First-principles data

diamond-cubic Ge in Fd-3m, N on Ge's site next to a vacancy of Ge, at the measured lattice, charge -2, spin 1/2, about Cs symmetry, nucleus: Ge with 4 Ge at 2.45 to 2.49 Å, 4.33 Å from the atom with the most spin, mean of 2 alike
functional: r2SCAN on HSE06 geometries
remark: probably depends on the cell's size; sensitive to the k-mesh; the isotropic part lacks core polarization
isotropic hyperfine coupling A_iso of the ⁷³Ge nucleus: -11.0 MHz
⁷³Ge axial hyperfine parameter b (defined by A∥ = a + 2b): -2.11 MHz

alpha-quartz germania in P3121, #152, complex formed by a N-on-O substitution and an Y-on-Ge substitution, charge +1, spin 1/2, about C1 symmetry, nucleus: Ge with 4 O at 1.70 to 1.84 Å, 2.73 Å from the atom with the most spin
functional: DD-PBE0 on HSE06 geometries
remark: a lower, rearranged state exists; the isotropic part lacks core polarization
isotropic hyperfine coupling A_iso of the ⁷³Ge nucleus: 5.56 MHz
⁷³Ge axial hyperfine parameter b (defined by A∥ = a + 2b): -0.23 MHz